Task: estimate the r²SCAN+rVV10 on r²SCAN geometries result for (111) cleavage with Ti replacing Rh atoms at the fracture plane in cubic Rh (space group Fm-3m, #225) (Ti areal density 4.0 nm⁻², i.e. 1 per 4 in-plane primitive cells, uncharged cell, interlayer spacing 2.19 Å at the cut) (remark: not checked against measurements; r2SCAN probably overstates the clean faces' magnetism).
Answer: change in rigid work of separation per Ti atom relative to the pure crystal 0.38 eV, maximum traction under rigid separation (estimated at the r2SCAN peak-traction opening) 37.5 GPa and relative shift of the maximum traction from the pure-crystal value, estimated at the opening of maximum traction in r2SCAN 1.2 %